Calculated properties

## WMnCu$_{6}$Se$_{8}$ [P-4m2, No. 115]
r²SCAN results
DOS at the Fermi level: 0.23 per eV per atom

## Li4Pa3NpSe8 [R-3m]
r²SCAN results
DOS at the Fermi level: 0.22 per eV per atom

## Au$_{2}$Ni$_{7}$ [P-31m, No. 162]
r²SCAN results
DOS at the Fermi level: 1.23 per eV per atom

## hexagonal NbSi$_{2}$
r²SCAN results
DOS at the Fermi level: 0.34 per eV per atom

## Al$_{12}$AuSc$_{4}$ [Im-3m, No. 229]
r²SCAN results
DOS at the Fermi level: 0.34 per eV per atom

## SnNaSb [P6$_{3}$mc, No. 186]
r2SCAN+rVV10 results
DOS at the Fermi level: 0.027 per eV per atom

## Co4RhAl5 [P4/mmm]
r²SCAN results
DOS at the Fermi level: 0.24 per eV per atom

## CaMgGa [Pmmn]
r²SCAN results
DOS at the Fermi level: 0.41 per eV per atom

## Ta$_{3}$GeC$_{2}$ [P6$_{3}$/mmc, No. 194]
r²SCAN results
DOS at the Fermi level: 0.36 per eV per atom

## Al$_{4}$Cu$_{2}$LaSi [Pmm2, No. 25]
r²SCAN results
DOS at the Fermi level: 0.21 per eV per atom

## YZrIr [P-62m]
r²SCAN results
DOS at the Fermi level: 0.91 per eV per atom

## La3Th2UN6 [C2/m]
r²SCAN results
DOS at the Fermi level: 0.34 per eV per atom

## HfPt5Zn2 [I4/mmm]
r²SCAN results
DOS at the Fermi level: 0.34 per eV per atom

## Fe$_{4}$WSc [F-43m, No. 216]
r²SCAN results
DOS at the Fermi level: 0.76 per eV per atom

## CaScIn2 [P4/mmm]
r²SCAN results
DOS at the Fermi level: 0.49 per eV per atom

## Ga$_{6}$Hf$_{5}$ [Cmmm, No. 65]
r²SCAN results
DOS at the Fermi level: 0.45 per eV per atom